{"compound": "Mg₄Ba", "space_group": "I4/mmm", "method": "r2SCAN", "mean Bader charge on barium atoms [e]": 0.94, "mean Bader charge on magnesium atoms [e]": -0.23}
{"compound": "ordered In₀.₅Al₀.₅P", "space_group": "P4̄m2", "method": "r2SCAN", "CBM effective mass [m_0]": 0.43}
{"compound": "AlRhZrMg", "space_group": "F4̄3m", "method": "r2SCAN", "bulk modulus B [GPa]": 133}
{"compound": "TcCuF₇", "space_group": "C2/c", "method": "r²SCAN+U", "electric field gradient V_zz at Cu [×10²¹ V/m²]": -20.0, "η_Q(Cu)": 0.89, "magnitude of the Cu quadrupole coupling constant [MHz]": 106, "Cu NQR frequency ν_NQR (highest line) [MHz]": 59.7, "electric field gradient V_zz at Tc [×10²¹ V/m²]": 10.0, "η_Q(Tc)": 0.84}